Simulation summary

Y2InCu3 [P4mm]; PET-OMat-S (machine-learned potential); average volume per atom: 19.6 Å³/atom
Cu6SnTeSe4S4 [Imm2]; PET-MAD-S 1.6 (machine-learned potential); average volume per atom: 21.0 Å³/atom
Al4N2PAs [I-4, tetragonal]; r²SCANh; average volume per atom: 15.0 Å³/atom
Zn3Hg3Se2S4 [Cm, monoclinic]; r2SCAN meta-GGA; average volume per atom: 23.7 Å³/atom
CaN2 [I4/mmm, tetragonal]; HSE06 hybrid DFT; average volume per atom: 12.7 Å³/atom
ScLaPt2Al2 [P-3m1, trigonal]; r2SCAN meta-GGA; average volume per atom: 20.3 Å³/atom
HfTeSe [C2/m, monoclinic], under 2 GPa pressure; DFT-LDA; average volume per atom: 24.7 Å³/atom
V4FeW3 [Im-3m, cubic]; PET-OMAD-S (machine-learned potential); average volume per atom: 13.5 Å³/atom
Zn2HgAsI3 [Pm, monoclinic]; r2SCAN meta-GGA; average volume per atom: 34.8 Å³/atom
Sc6Sn2O [P-3m1, trigonal]; r²SCAN+rVV10; average volume per atom: 19.6 Å³/atom
TaNb5N3 [Cm, monoclinic]; DFT (PBEsol); average volume per atom: 13.2 Å³/atom
In4AlPAs4 [Imm2]; HISS; average volume per atom: 26.2 Å³/atom